Simulation summary

Formula, Space group, Case, Method, Remark, Surface energy per unit area [J m-2]
tetragonal CaMgAu2 intermetallic, No. 123, "(110) surface, 12.1 Å film", HSE06, doubtful: it includes the strain energy of another functional's geometry, 0.69